DFT results

Task: estimate the r²SCAN+rVV10 result for glassy Ge$_{50}$Se$_{39}$Si$_{11}$ (remark: a learned potential made the glass; this method failed its lab check; its conductivities tend to be low).
Answer: Allen-Feldman thermal conductivity at 600 K 0.228 W m-1 K-1

Task: estimate the r²SCAN+rVV10 result for glassy Ti$_{0.44}$Hf$_{0.32}$Y$_{0.24}$O$_{1.88}$ (remark: a learned potential made the glass; this method failed its lab check; its conductivities tend to be low).
Answer: Allen-Feldman thermal conductivity at 600 K 1.09 W m-1 K-1

Task: estimate the r²SCAN+rVV10 result for glassy Al$_{0.43}$Y$_{0.38}$Hf$_{0.19}$O$_{1.595}$ (remark: a learned potential made the glass; this method failed its lab check; its conductivities tend to be low).
Answer: Allen-Feldman thermal conductivity at 100 K 0.421 W m-1 K-1, Allen-Feldman thermal conductivity at 150 K 0.599 W m-1 K-1, Allen-Feldman thermal conductivity at 200 K 0.731 W m-1 K-1, Allen-Feldman thermal conductivity at 250 K 0.826 W m-1 K-1, Allen-Feldman thermal conductivity at 400 K 0.982 W m-1 K-1 and Allen-Feldman thermal conductivity at 500 K 1.03 W m-1 K-1

Q: What does r²SCAN+rVV10 give for glassy HfAlO$_{x}$N$_{y}$ (Hf:Al = 71:29, O:N = 90:10) (remark: a learned potential made the glass; this method failed its lab check; its conductivities tend to be low)?
A: The Allen-Feldman thermal conductivity at 100 K is 0.380 W m-1 K-1, the Allen-Feldman thermal conductivity at 150 K is 0.546 W m-1 K-1, the Allen-Feldman thermal conductivity at 200 K is 0.681 W m-1 K-1, the Allen-Feldman thermal conductivity at 250 K is 0.783 W m-1 K-1, the Allen-Feldman thermal conductivity at 400 K is 0.954 W m-1 K-1 and the Allen-Feldman thermal conductivity at 500 K is 1.01 W m-1 K-1.

Q: What does r²SCAN+rVV10 give for glassy Al$_{0.41}$La$_{0.3}$Y$_{0.21}$Hf$_{0.08}$O$_{1.54}$ (remark: a learned potential made the glass; this method failed its lab check; its conductivities tend to be low)?
A: The Allen-Feldman thermal conductivity at 100 K is 0.396 W m-1 K-1, the Allen-Feldman thermal conductivity at 150 K is 0.552 W m-1 K-1, the Allen-Feldman thermal conductivity at 200 K is 0.665 W m-1 K-1, the Allen-Feldman thermal conductivity at 250 K is 0.744 W m-1 K-1, the Allen-Feldman thermal conductivity at 400 K is 0.869 W m-1 K-1 and the Allen-Feldman thermal conductivity at 500 K is 0.908 W m-1 K-1.

Q: What does r²SCAN+rVV10 give for glassy La$_{0.5}$Ti$_{0.5}$O$_{1.75}$ (remark: a learned potential made the glass; this method failed its lab check; its conductivities tend to be low)?
A: The Allen-Feldman thermal conductivity at 600 K is 0.929 W m-1 K-1.

Q: What does r²SCAN+rVV10 give for glassy SiMgO$_{x}$N$_{y}$ (Si:Mg = 79:21, O:N = 84:16) (remark: a learned potential made the glass; this method failed its lab check; its conductivities tend to be low)?
A: The Allen-Feldman thermal conductivity at 600 K is 1.21 W m-1 K-1.

Task: estimate the r²SCAN+rVV10 result for glassy Ti$_{0.55}$Hf$_{0.27}$Al$_{0.18}$O$_{1.91}$ (remark: a learned potential made the glass; this method failed its lab check; its conductivities tend to be low).
Answer: Allen-Feldman thermal conductivity at 100 K 0.428 W m-1 K-1, Allen-Feldman thermal conductivity at 150 K 0.643 W m-1 K-1, Allen-Feldman thermal conductivity at 200 K 0.807 W m-1 K-1, Allen-Feldman thermal conductivity at 250 K 0.929 W m-1 K-1, Allen-Feldman thermal conductivity at 400 K 1.13 W m-1 K-1 and Allen-Feldman thermal conductivity at 500 K 1.19 W m-1 K-1

Q: What does r²SCAN+rVV10 give for glassy Hf$_{0.54}$Si$_{0.24}$Sr$_{0.11}$Zr$_{0.11}$O$_{1.89}$ (remark: a learned potential made the glass; this method failed its lab check; its conductivities tend to be low)?
A: The Allen-Feldman thermal conductivity at 600 K is 0.799 W m-1 K-1.

Task: estimate the r²SCAN+rVV10 result for amorphous In88Si12 oxide (remark: a learned potential made the glass; this method failed its lab check; its conductivities tend to be low).
Answer: Allen-Feldman thermal conductivity at 600 K 0.792 W m-1 K-1

Q: What does r²SCAN+rVV10 give for glassy Ga$_{5}$Ge$_{10}$Se$_{85}$ (remark: a learned potential made the glass; this method failed its lab check; its conductivities tend to be low)?
A: The Allen-Feldman thermal conductivity at 600 K is 0.135 W m-1 K-1.

Task: estimate the r²SCAN+rVV10 result for glassy In$_{0.5}$Hf$_{0.3}$Ga$_{0.2}$O$_{1.65}$ (remark: a learned potential made the glass; this method failed its lab check; its conductivities tend to be low).
Answer: Allen-Feldman thermal conductivity at 100 K 0.413 W m-1 K-1, Allen-Feldman thermal conductivity at 150 K 0.548 W m-1 K-1, Allen-Feldman thermal conductivity at 200 K 0.646 W m-1 K-1, Allen-Feldman thermal conductivity at 250 K 0.716 W m-1 K-1, Allen-Feldman thermal conductivity at 400 K 0.826 W m-1 K-1 and Allen-Feldman thermal conductivity at 500 K 0.859 W m-1 K-1